Simulation summary

When substitutional Ta on the Ru site in amorphous Ru$_{37}$Ta$_{37}$N$_{26}$ (averaged over the different sites) is calculated with DFT-r2SCAN (remark: not checked against measurements; a learned potential made the glass; some hops end in hardly any well; only 1 site gave a value; sites were chosen for an easy hop of the host's atom), the barrier to hop into a neighbouring Ru vacancy is 1.69 eV and the activation energy of the vacancy hop relative to Ru's own (barrier difference less binding) is -0.51 eV.
When an O atom (bonded to 1 Ga and 2 Zn at 1.84 to 1.92 Å) in amorphous In-Ga-Zn oxide (In:Ga:Zn = 2:2:1) (defect-free, quenched sample 8) is calculated with DFT-r2SCAN (remark: such values missed their lab check; a learned potential made the glass), the quadrupole coupling C_Q of ¹⁷O is 4.67 MHz and the field-gradient asymmetry η is 0.62.
We ran HSE06 on r2SCAN geometries on an O atom (neighbours Ga at 1.93 Å (which has 5 O), Zn at 1.98 Å (4 O), In at 2.25 Å (5 O), In at 2.37 Å (5 O); 2.55 Å from the defect) at an O vacancy (charge 0; the missing O was bonded to 1 In, 1 Ga and 1 Zn; nearest metals Ga at 1.4 Å, In at 1.8 Å, Zn at 2.0 Å, In at 3.6 Å and In at 3.8 Å) in amorphous multicomponent oxide with In, Ga and Zn cations in a mole ratio of 2:1:1 (remark: such values missed their lab check; a learned potential made the glass; the sign means little, as η is near 1) and found that its quadrupole coupling C_Q of ¹⁷O is -3.57 MHz and its field-gradient asymmetry η is 0.93.
We ran DFT-r2SCAN on Ru migration by the vacancy mechanism in CoSi2 in Fm-3m (on Co's site, paired with a vacancy of Co, rich limits set by the pure elements or spontaneous vacancies, ignoring other compounds) (remark: this method missed its lab check; an upper bound; diffusion in real samples may be far faster) and found that its activation energy of diffusion with equilibrium vacancies (Co-rich) is 4.20 eV and its activation energy of diffusion with equilibrium vacancies (Si-rich) is 2.97 eV.
When D023 Al$_{3}$Zr (ZrAl3 prototype, tI16) is calculated with DFT-r2SCAN (remark: not checked against measurements), the electron-phonon coupling constant λ is 0.184, the transport electron-phonon coupling constant λ_tr (along a) is 0.196, the transport electron-phonon coupling constant λ_tr (along c) is 0.203 and the logarithmic average phonon energy ω_log is 26.5 meV.
We ran r2SCAN ΔSCF on a phosphorus atom occupying an oxygen lattice site (PO) in alpha-quartz SiO$_{2}$ (charge -1, atom: Si with 3 O at 1.64 to 1.66 Å and 1 P at 2.10 Å, 2.1 Å from the defect) (remark: such values missed their lab check; the frozen core may make Si's shifts 10 to 20% too large) and found that its core-level Si 2p binding-energy shift (relative to the perfect crystal) is -2.33 eV, its initial-state part of the Si 2p shift (relative to the perfect crystal) is -1.67 eV and its final-state (screening) part of the Si 2p shift (relative to the perfect crystal) is -0.66 eV.
When gaseous Co(guan)3 (guan: N,N'-diisopropyl-2-dimethylamidoguanidinato) is calculated with ωB97M-V//PBE0-D3(BJ), the ground-state spin multiplicity is 1.
We ran RPBE//rev-vdW-DF2 on the reaction Rh(EtCp)(cod)* → Rh(cyclo[C(CHCH3)CHCHCHCH])(cod)* + H* on Rh(111) (cod: 1,5-cyclooctadiene) (remark: this method puts whole depositions too far uphill) and found that its reaction energy (each species adsorbed separately) is -0.56 eV.
We ran harmonic transition-state theory on optB88-vdW//rev-vdW-DF2 on the reaction AlH2(Me-amd)* → AlH2* + Me-amd* on Al/Ni-terminated NiAl(110) (Me-amd: N,N'-dimethylacetamidinate) (remark: the same calculation in rev-vdW-DF2 missed its lab check on barriers) and found that its log10 of the forward rate constant in s⁻¹ (200 °C) is 3.4, its log10 of the forward rate constant in s⁻¹ (300 °C) is 4.5, its log10 of the forward rate constant in s⁻¹ (400 °C) is 5.3, its log10 of the backward rate constant in s⁻¹ (300 °C, per site at unit coverages) is 10.4 and its log10 of the reaction probability per collision from the gas (300 °C) is 0.0.
When AlN:Zn,Ti (16.7 and 16.7 cat%, respectively), layered hexagonal structure with the layers fixed flat (zero external stress, random alloy modelled by one Al$_{32}$Zn$_{8}$Ti$_{8}$N$_{48}$ SQS) is calculated with DFT-r2SCAN (remark: not checked against measurements), the energy relative to the wurtzite phase is 162.7 meV per formula unit.
When a Ga atom (bonded to 4 O; to 5 O without the defect; 3.72 Å from the defect) at an O vacancy (charge 0; the missing O was bonded to 2 In and 2 Ga; nearest metals Ga at 1.8 Å, In at 1.8 Å, Ga at 2.2 Å, In at 2.8 Å and Ga at 3.5 Å) in amorphous In-Ga oxide (In:Ga = 1:2) is calculated with LAK on r2SCAN geometries (remark: such values missed their lab check; a learned potential made the glass; includes a lasting rearrangement of the glass), the quadrupole coupling C_Q of ⁷¹Ga is 16.7 MHz.
When an O atom (bonded to 3 Al at 1.77 to 2.09 Å; 0.4 Å into the amorphous Al2O3 from the interface) in a stack of bilayer of a-Al$_{2}$O$_{3}$ on top of a-In$_{3}$GaZn$_{2}$O$_{8}$ is calculated with r2SCAN ΔSCF on HSE06 geometries (remark: atoms' shifts narrowly missed their lab check; one small model of the interface; includes this model's interface dipole), the core-level O 1s binding-energy shift (relative to the mean line inside the amorphous In3GaZn2O8) is 0.95 eV.
We ran PBEsol on HSE06 geometries on nitrogen on the silicon site (NSi) in β-Si$_{3}$N$_{4}$ (charge +2, spin 1/2, about Cs symmetry, nucleus: N with 2 Si at 1.72 Å, with the most spin) and found that its isotropic ¹⁴N hyperfine coupling a is 16.9 MHz, its axial ¹⁴N hyperfine coupling b (A∥ = a + 2b) is 31.4 MHz, its quadrupole coupling eQVzz/h of ¹⁴N is 4.30 MHz and its net spin on the atom (in its Voronoi cell) is 0.665 electrons.
When monolayer GaSe-type AlS on a polar monolayer of α-In2Se3 (2×2 on √3×√3 cells, rotated by 30°, the polar layer strained to fit, the polar layer's dipole towards GaSe-type AlS, which lies on its fourfold side) is calculated with r2SCAN+rVV10 (remark: not checked against measurements), the valence band maximum relative to the vacuum above (at 0.53 of the way from Γ to K in the supercell's folded zone) is -5.433 eV, the share of the valence band maximum on layer 1 from the bottom is 100 %, the share of the valence band maximum on layer 2 from the bottom is 0.00 %, the conduction band minimum relative to the vacuum above (at Γ in the supercell's folded zone) is -4.286 eV, the share of the conduction band minimum on layer 1 from the bottom is 97 % and the share of the conduction band minimum on layer 2 from the bottom is 3 %.
When the gas-phase reaction AuF → Au + F is calculated with ωB97M-V//PBE0-D3(BJ) (remark: not checked against measurements), the bond dissociation enthalpy at 298 K is 298.9 kJ/mol, the Gibbs energy of reaction at 298 K and 1 bar is 270 kJ/mol, the Gibbs energy of reaction at 500 K and 1 bar is 250 kJ/mol and the Gibbs energy of reaction at 700 K and 1 bar is 229 kJ/mol.
We ran DFT-r2SCAN on a Zn atom (bonded to 4 O; 3.68 Å from the defect) at an O vacancy (charge 0; the missing O was bonded to 2 In and 2 Zn; nearest metals Zn at 1.6 Å, In at 1.7 Å, In at 2.4 Å, Zn at 2.4 Å and Zn at 3.7 Å) in amorphous In-Ga-Zn oxide (In:Ga:Zn = 2:1:3) (remark: such values missed their lab check; a learned potential made the glass) and found that its quadrupole coupling C_Q of ⁶⁷Zn is 19.6 MHz and its field-gradient asymmetry η is 0.16.